CrNi5Pt2 [Pbam]; r²SCAN; site moments (Pt) 0.23 μB
PdV4S8 [I-4m2]; r²SCAN; site moments (V) 1.36 μB
Co2FeO4 [P4_122]; r2SCAN+U; site moments (Fe) 3.98 μB
Cs2CoPu3O12 [P-1]; r2SCAN+U; site moments (Co) 2.84 μB